Simulation summary

Ti<sub>3</sub>CrC<sub>4</sub> (R-3m), neutral titanium vacancy (site 2 of 2), 32-atom cell, from the pure elements by HSE06 (remark: doubtful: it includes the strain energy of another functional's geometry) → formation energy 10.0 eV
Ba2Pt3PdZn4 (P-4m2), neutral Zn-on-Pt antisite (4-fold site), 30-atom cell, from the pure elements by vdW-DF-cx (remark: doubtful: it includes the strain energy of another functional's geometry) → formation energy 1.0 eV
PbSnSSe (P2/m), neutral tin-on-sulfur antisite defect, 32-atom cell, from the pure elements by PET-MAD-S 1.6 (machine-learned potential) → formation energy 2.1 eV
Co<sub>9</sub>Se<sub>8</sub> (I4/mmm), neutral interstitial cobalt, 34-atom cell, Co-rich by PBEsol → formation energy 1.2 eV
Sr<sub>2</sub>Au<sub>4</sub>Al<sub>3</sub>Ge (P-4m2), neutral aluminum vacancy (4-fold site), 40-atom cell, from the pure elements by AM05 (remark: doubtful: it includes the strain energy of another functional's geometry) → formation energy 0.8 eV
Au7Ag2In2 (C2/m), neutral Ag-on-Au antisite (10-fold site), 33-atom cell, from the pure elements by PBEsol → formation energy 0.2 eV
Al<sub>6</sub>P<sub>5</sub>Sb (C2), neutral phosphorus-on-aluminum antisite defect (site 2 of 3), 36-atom cell, from the pure elements by HSE06 (remark: doubtful: it includes the strain energy of another functional's geometry) → formation energy 3.1 eV
Ru<sub>3</sub>CoAl<sub>4</sub> (P4/mmm), neutral ruthenium vacancy (8-fold site), 32-atom cell, from the pure elements by HSE06 (remark: doubtful: it includes the strain energy of another functional's geometry) → formation energy 1.5 eV